Calculated properties

rev-vdW-DF2//r²SCAN+rVV10 run on SiO2(101) (α-cristobalite, 4.9 F/nm²), etch step (*O)SiF3 + HF(g) + HF(g) → *OH + HF(g) + SiF4(g) (HF breaking the last Si-O back bond, with a second HF as the proton's relay; once the site has reacted with 2 HF), 1.63 nm² cell (remark: not checked against measurements; a lower adsorbed state, with the proton already passed, may exist) finished: coadsorption energy E_coads of both reactant molecules (negative = bound) = -0.89 eV
RPBE//r²SCAN+rVV10 run on (2×1) Si(100) with one hydrogen atom chemisorbed on each atom of the surface dimers, etch step (*O)2(*SiH)SiF + HF(g) + H2O(g) → (*O)(*SiH)SiF2 + *OH + H2O(g) (HF breaking the Si-O back bond, with H2O as the proton's relay; O inserted in two of its back bonds), 1.18 nm² cell (remark: not checked against measurements) finished: coadsorption energy E_coads of both reactant molecules (negative = bound) = -0.18 eV, energy of reaction for infinitely separated reactants and products = -0.25 eV, ΔE_rxn from isolated reactants to adsorbed products (before desorption) = -0.15 eV, E_des of the gaseous product = -0.10 eV
rev-vdW-DF2//r²SCAN+rVV10 run on NH2/NH-terminated β-Si3N4(0001) (6.0 NH2/nm², 6.0 NH/nm²), etch step (*N)2(*NH)SiBr + HF(g) + H2O(g) → (*N)2SiBrF···*NH2 + H2O(g) (HF adding across the Si-N back bond (to *NH), with H2O as the proton's relay), 1.50 nm² cell (remark: not checked against measurements) finished: coadsorption energy E_coads of both reactant molecules (negative = bound) = -1.12 eV
rev-vdW-DF2//r²SCAN+rVV10 run on Si0.5Ge0.5(100)-(2×1), with one H on each dimer atom, etch step (*Ge)(*GeH)(*Si)SiF + HF(g) + H2O(g) → (*Ge)(*Si)SiF2 + *GeH2 + H2O(g) (HF breaking the Si-Ge dimer bond, with H2O as the proton's relay), at a site where one Si atom starts bonded to F at 1.61, Si at 2.36, Ge at 2.39, Ge at 2.45 Å, 1.22 nm² cell (remark: not checked against measurements; one random arrangement of the alloy) finished: coadsorption energy of the two molecules before reaction (negative = bound) = -0.79 eV, reaction energy at infinite separation of both reactants and products = -1.35 eV, energy of reaction from the isolated reactants to the adsorbed products, without desorption = -1.53 eV, energy to desorb the gaseous product = 0.18 eV